Computed values

LAK with a full core hole on r2SCAN geometries run on amorphous InGaZnO4 (cooled at 270 K/ps), O atom (neighbours Ga at 1.95 Å (which has 5 O), Zn at 1.98 Å (4 O), Zn at 2.10 Å (5 O), In at 2.37 Å (6 O)), defect-free, quenched sample 4, 1 eV broadening, energy scale calibrated to ZnO's measured peak (remark: such values missed their lab check; a learned potential made the glass) finished: X-ray absorption onset E_onset at the O K edge (0.25 Mb criterion) = 531.99 eV, center of mass of the O K-edge XAS spectrum between 528 and 548 eV = 538.10 eV, energy position of peak 1 of 3 in the O K-edge X-ray absorption near-edge structure = 533.5 eV, O K-edge photoabsorption peak location (no. 2 of 3) = 536.7 eV, O K-edge absorption peak energy (3rd of 3 peaks) = 540.6 eV
ωB97X-D3(BJ) run on gaseous SbOBr2⁻, singlet, anion of: dibromooxoantimony finished: net atomic charge of antimony in the Hirshfeld scheme = 0.29 e, net atomic charge of oxygen in the Hirshfeld scheme = -0.56 e, Hirshfeld atomic charge of each Br = -0.36 e
HSE06-D3(BJ)//r2SCAN+rVV10 run on SiOCH, modeled as methylated amorphous SiO2 with 2.8 Si-CH3 and 1.4 OH per nm², reaction RuCpEt(CO)2 → Ru(C5H5)Et(CO)* + CO (RuCpEt(CO)2 = dicarbonyl(cyclopentadienyl)(ethyl)ruthenium) at a full inhibitor layer of acetic acid (bound by AcOH + OH* → C2H3O2* + H2O; 0.7 per nm²), A = 1.45 nm² per cell (remark: not checked against measurements; from a constrained structure, not a true saddle; one patch of a glass that a learned potential made; the slab may have a lower form) finished: apparent barrier (transition state vs. separated reactants) = 1.69 eV, reaction barrier from the adsorbed state = 2.35 eV, shift of the transition-state energy by the inhibitor, inhibited less uninhibited surface, each at its best site = 0.28 eV
RPBE on r2SCAN+rVV10 geometries run on a shorted capacitor of tetragonal (P4mm) BaTiO3 (001) between Ag(001) electrodes, 17 cation planes thick, ending in BaO, fcc Ag strained to fit the film, abrupt single-domain model (remark: the same calculation in r2SCAN+rVV10 missed its lab check; sensitive to the k-mesh; includes any change in the interface's bonding) finished: Φn(P away from electrode) − Φn(P toward electrode) = 0.75 eV
r2SCAN+rVV10 run on clean (111) surface of platinum, reaction MoCl5 → MoCl5* (between the inhibitors) at a full inhibitor layer of trimethoxy(propyl)silane (bound by Si(nPr)(OMe)3 → SiC6H15O3* + ½ H2; 1.8 per nm²), A = 1.67 nm² per cell (remark: not checked against measurements; the adsorbed precursor is ionized, so this holds only at about one per cell; the inhibitors move aside, over an unknown barrier; the top may be a constrained point on the way into the layer) finished: reaction barrier from the adsorbed state = 0.23 eV
CCSD(T)//ωB97X-D3(BJ) run on EI fragmentation Ni(CO)2(PH3) + e⁻ → [CO]⁺ + Ni(CO)(PH3) + 2e⁻ (gas phase) (remark: not checked against measurements; some of this molecule's thresholds have a large triples correction) finished: thermochemical threshold at 0 K = 15.51 eV
ωB97X-D3(BJ) run on gaseous WOCl, name: chlorooxotungsten finished: net atomic charge of tungsten in the Hirshfeld scheme = 0.52 e, net atomic charge of oxygen in the Hirshfeld scheme = -0.33 e, net atomic charge of chlorine in the Hirshfeld scheme = -0.20 e, Hirshfeld spin population ρ_spin(W) = 2.94, Hirshfeld spin population ρ_spin(O) = -0.01, Hirshfeld spin population ρ_spin(Cl) = 0.07
PBE0-D3(BJ) run on gas-phase reaction Si(tBu)F3 → SiHF3 + Me2C=CH2 (remark: not checked against measurements) finished: HTS − H_reactants at 298 K, single step = 332.3 kJ/mol, Δ‡S (one step, 298 K, 1 bar) = 3 J/(mol K)
rev-vdW-DF2//r2SCAN+rVV10 run on clean TiN(100) surface, reaction [C4H9S]* + WCl5 → Cl* + [C4H9S]WCl4 at a full inhibitor layer of butanethiol (bound by BuSH → C4H9S* + ½ H2; 5.6 per nm²), less one molecule per cell,, A = 1.78 nm² per cell (remark: not checked against measurements; in the adsorbed product the ligand only bridges to the surface; other bonds change too; the reference layer relaxed to a lower form) finished: ΔE_rxn (separated reactants → adsorbed products) = -0.61 eV
r2SCAN+rVV10 run on bare Si(100), with buckled dimers (p(2×2)), etch step (*Si)2(*SiCl)SiCl → (*Si)2SiCl2 + *Si (Cl moving from its neighbour; once the site has reacted with 1 Cl2), 1.18 nm² cell finished: Si-Cl separation at the saddle point (bond formed in the reaction) = 2.15 Å, interatomic Si-Cl distance in the activated complex (bond cleaved by the reaction) = 2.90 Å, lower bound on the imaginary frequency of the first-order saddle point = 24 1/cm
optB88-vdW//rev-vdW-DF2 run on OH adsorbed on Mo(110) precovered with 10.7 O per nm², 1.12 nm² cell (remark: the same calculation in rev-vdW-DF2 missed its lab check on clean surfaces; the layer has a lower arrangement that the search missed) finished: E_f (vs. H2O(g), H2(g)) = -1.33 eV, E_ads − E_ads(clean surface), positive if weaker = 0.14 eV
HSE06 hybrid DFT run on HfZrO4 (Pc), Al on Hf's site next to a vacancy of O, polar orthorhombic phase, Hf and Zr in alternate (001) planes, charge 0, spin 1/2, on the O site with 2 Hf and 2 Zr at a mean 2.19 Å, about C1 symmetry, nucleus: Hf with 7 O at 2.07 to 2.25 Å, 3.77 Å from the atom with the most spin finished: net unpaired spin inside the atomic Voronoi polyhedron = 0.004 electrons, d-orbital spin population in the atom's PAW sphere = 0.004 electrons
ωB97M-V//ωB97X-D3(BJ) run on gaseous C4HF4 (SMILES FC1(F)[C]=CC1(F)F) (remark: not checked against measurements) finished: adiabatic ionization energy (rearranged cation) = 7.55 eV
r2SCAN+rVV10//rev-vdW-DF2 run on CoH(PF3)4 adsorbed on Al/Co-terminated CoAl(110) (remark: the same calculation in rev-vdW-DF2 missed its lab check on binding energies; the slab's lower magnetic state isn't used) finished: G_ads (harmonic), 10 Pa, 200 °C = 0.75 eV, G_ads (harmonic), 10 Pa, 300 °C = 1.03 eV, G_ads (harmonic), 10 Pa, 400 °C = 1.30 eV
RPBE on rescaled r2SCAN geometries run on single C atom inserted into amorphous Ta36Si14N50, averaged over supercells, no ZPE correction (remark: not checked against measurements; the glass itself settled at a site, which makes this unsure; for H in metallic glasses such barriers are mostly above the measured ones; a learned potential made the glass) finished: diffusion activation energy = 2.63 eV
r2SCAN meta-GGA run on amorphous oxide of In and Zn in the atomic ratio 1:2, O atom (bonded to 2 In and 2 Zn; 3.85 Å from the defect) at an O vacancy holding one H (charge -1; as H on metal; the missing O was bonded to 1 In and 2 Zn; nearest metals Zn at 1.8 Å, Zn at 2.0 Å, In at 2.2 Å, In at 3.2 Å and Zn at 3.3 Å) (remark: such values missed their lab check; a learned potential made the glass; it may ionize in a larger cell; metals trap two of the electrons, and in HSE06 such forms are almost never as stable as charge +1) finished: ¹⁷O quadrupole coupling constant (C_Q) = -2.89 MHz, quadrupolar asymmetry parameter ηQ = 0.82